Calculated properties

- AgPd4V in Pmmm: r²SCAN g(EF) 0.61 per eV per atom
- ordered ZnGa0.5Al0.5 in P4/mmm: r²SCAN g(EF) 0.29 per eV per atom
- CeGeLaSi in Amm2: r²SCAN g(EF) 0.63 per eV per atom
- Ge2Rh5Sc2Sn in P4/mbm: r²SCAN g(EF) 0.43 per eV per atom
- GeRu5Si2Y2 in P4/mbm: r²SCAN g(EF) 0.31 per eV per atom
- Ca2Ga2Mg2Sr in R-3m: r²SCAN g(EF) 0.32 per eV per atom
- PdZn4Zr in P6/mmm: r²SCAN g(EF) 0.27 per eV per atom
- AgHfPdZn in F-43m: r²SCAN g(EF) 0.56 per eV per atom
- Ca3Rh in Cmcm: r2SCAN+rVV10 g(EF) 0.60 per eV per atom
- La5Si2Sn in I4/mcm: r²SCAN g(EF) 0.77 per eV per atom
- BaGa12Pt6 in R-3m: r²SCAN g(EF) 0.22 per eV per atom
- YSc2In in Immm: r²SCAN g(EF) 0.92 per eV per atom